Computed values

Sr2Ti2Sb2OF2 (I4/mmm, No. 139), +0.75% (001) biaxial strain by PBEsol => volume 19.2 Å³ per atom
ordered Ba0.75Sr0.25Po (Pm-3m, No. 221) by PET-MAD-S 1.6 (machine-learned potential) => shear modulus (Hill average) 16.70 GPa, Young's modulus (Hill average) 42.37 GPa, elastic constant C11 70.17 GPa, elastic constant C12 10.75 GPa, elastic constant C44 11.12 GPa, Poisson's ratio (Hill average) 0.269
RhBiTe (P213), at 3 GPa by PBEsol => volume 22.3 Å³ per atom
CTe2 (carbon ditelluride) (P42/mnm, No. 136) by r2SCAN-L => theoretical band gap 1.24 eV
LaSc3As4Se4 (Pm, No. 6), +2.25% (010) biaxial strain by HSE06 => theoretical band gap 0.36 eV
Ba4Sr3MgGe4 (Pm, No. 6), +0.75% (001) biaxial strain by HSE06 => longest distance from Ge to its first shell of neighbours 3.845 Å, strain normal to the (001) plane -0.790 %
NbSn2S6 (C2/m, No. 12), +1.5% uniaxial strain parallel to [001] by SOGGA => density of states within about 0.2 eV of the Fermi level 0.212 states/eV per atom
Cs2AgAuSe2 (P-6m2, No. 187) by PBEsol => volume 31.0 Å³ per atom